| Crystal | Space group | Functional | Heat of formation [eV/atom] |
|---|---|---|---|
| LiNbO3-type ZnSnO3 | R3c | r2SCAN meta-GGA | -1.77 |
| Ga4SeTe5 | R-3m | rev-vdW-DF2 | -0.20 |